DFT results

Within hybrid DFT (HSE06), Li2 Pb2 S3 (C2/m, No. 12) (remark: without LO-TO splitting) is found to have a maximum zone-center phonon frequency (no LO-TO splitting) of 390 cm-1.